Simulation summary

Crystal, Case, Theory, Remark, ⁷¹Ga quadrupolar coupling constant C_Q [MHz]
amorphous InGaZnO4 with a low mass density of 5.53 g cm⁻³, "Ga atom (bonded to 4 O; 3.98 Å from the defect) at an O vacancy holding two H (charge +2; as one H on metal and a hydroxyl; the missing O was bonded to 1 Ga and 2 Zn; nearest metals Ga at 2.1 Å, Zn at 2.2 Å, Zn at 2.5 Å, Zn at 3.3 Å and Ga at 3.9 Å)", LAK on r2SCAN geometries, such values missed their lab check; a learned potential made the glass, 17.0